First-principles data

Task: estimate the DFT (r2SCAN) result for the a fault with a vector of about [0.32 -0.5 0.18], which began as the Al-rich antiphase boundary on (1 0 1) with displacement vector 1/2[1 -1 0] in L12 Al3Sc (remark: it slid to another displacement vector as it relaxed).
Answer: excess volume per area (against the perfect crystal with as many atoms) 0.06 Å, d_min(Al-Al) 2.60 Å, shortest Al–Sc interatomic distance 2.85 Å and d_min(Sc-Sc) 4.08 Å

Q: What does r2SCAN+rVV10 give for the reaction Si-N + H2O → Si-OH + H-N of one molecule with one Si-N bond in amorphous Hf2Si2O5N2 (lowest found in a search over such bonds) (remark: barely checked against measurements; a learned potential made the glass; probably about 0.2 eV too low, to judge by coupled cluster on molecules; the search is unsure in glasses with a metal)?
A: The reaction barrier measured from the free molecule and the empty glass is -0.28 eV.

Q: What does r2SCAN+rVV10 give for B2H6 adsorbed on hydroxylated monoclinic HfO2(-111), with 2.3 terminal OH, 2.3 bridging OH and 2.3 H2O per nm² (coverage 0.76 per nm², intact)?
A: The E_def,surf is 0.03 eV, the adsorbate contribution to the deformation energy is 0.02 eV, the ΔE_int of the deformed adsorbate and slab is -0.53 eV and the dispersion component of the adsorption energy from the nonlocal correlation functional is -0.23 eV.

Task: estimate the DFT (r2SCAN) result for Zn at the coincidence interface of Ru(0001) with Si-terminated 3C-SiC(111) (one solute atom per 0.76 nm², matched at 4:3 surface cells, rotated by 30°, SiC strained by 1.4% and 1.4%) (remark: this method missed its lab check; an idealized interface, with no sites tried inside the SiC).
Answer: Δ(2γ_int) per solute atom in the Rice-Wang model, solute on the Ru fracture surface (negative = embrittling) -0.60 eV and work of separation with solute minus that without, per area (solute on the Ru side of the fracture) -0.13 J/m^2

Task: estimate the r2SCAN+rVV10 result for the reaction F(g) → F(surface) on F/diamond(100), coverage 11.9 F nm⁻², adsorbed on the clean 2×1 reconstruction with symmetric dimers (1.01 nm² cell) (remark: this method missed its lab check on metals; r2SCAN+rVV10's magnetism here may be an artefact).
Answer: average reaction energy from zero to this coverage -4.73 eV

Q: What does DFT (LDA) give for perovskite LaLuO3 ((001) film at +2% biaxial strain, space group P21/m, pseudocubic axes a ≤ b, single domain at 0 K and fixed strain) (remark: not checked against measurements)?
A: The out-of-plane dielectric constant between fields of ±1 MV/cm is 24.9, the field-induced polarization perpendicular to the film at 1 MV/cm is 2.12 μC/cm² and the dielectric energy storage density under a field of 1 MV/cm perpendicular to the film is 1.06 J/cm³.

Task: estimate the DFT (r2SCAN) result for an O atom (bonded to 2 Ga and 1 Zn; 2.71 Å from the defect) at an O vacancy holding two H (charge 0; as two H on metals; the missing O was bonded to 1 Ga and 3 Zn; nearest metals Ga at 1.8 Å, Zn at 2.0 Å, Zn at 2.2 Å, Zn at 2.2 Å and Ga at 3.0 Å) in amorphous InGaZnO_x (In/Ga/Zn molar ratio 1/3/2) (remark: such values missed their lab check; a learned potential made the glass).
Answer: ¹⁷O C_Q 4.66 MHz and η (EFG) 0.34

Q: What does B2GP-PLYP-D3(BJ)//ωB97X-D3(BJ) give for the gas-phase dissociative ionization e⁻ + CF3COMe → CH3C(O)CF2⁺ + F + 2 e⁻ (parent molecule: 1,1,1-trifluoroacetone) (remark: this method's mean absolute error is over its lab check's limit)?
A: The thermodynamic threshold (T = 0 K) is 13.58 eV.